Simulation summary

| crystal | symmetry | theory | result |
|---|---|---|---|
| tetragonal Y2CoPd | P4/mmm | r²SCAN + SOC | MCA constant -0.20 MJ/m³; magnetic anisotropy ΔE -0.10 meV per magnetic atom |
| rhombohedral SrCa3Ni8 | R3m | r²SCAN + SOC | MCA constant 0.0037 MJ/m³; magnetic anisotropy ΔE 0.0005 meV per magnetic atom |
| tetragonal V2CoRh | P4/mmm | r²SCAN + SOC | MCA constant 0.10 MJ/m³; magnetic anisotropy ΔE 0.032 meV per magnetic atom |
| triclinic Li3TiV2O6 | P-1 | r²SCAN + SOC | MCA constant 0.038 MJ/m³; magnetic anisotropy ΔE 0.013 meV per magnetic atom |
| trigonal BiRuSbO6 | P-31c | r²SCAN + SOC | MCA constant -3.31 MJ/m³; magnetic anisotropy ΔE -2.5 meV per magnetic atom |
| CaNiAs | P63/mmc | r²SCAN + SOC | MCA constant -0.16 MJ/m³; magnetic anisotropy ΔE -0.056 meV per magnetic atom |
| tetragonal Mn6RhPt | P4/mmm | r²SCAN + SOC | MCA constant 6.11 MJ/m³; magnetic anisotropy ΔE 0.72 meV per magnetic atom; μ₀H_a 21 T; dimensionless magnetic hardness (κ) 3.79; BH_max limit 106 kJ/m³ |
| Rh2Pd3Pt3 | Immm | r²SCAN + SOC | MCA constant 0.56 MJ/m³; magnetic anisotropy ΔE 0.21 meV per magnetic atom; μ₀H_a 3.2 T; dimensionless magnetic hardness (κ) 1.88; BH_max limit 39 kJ/m³ |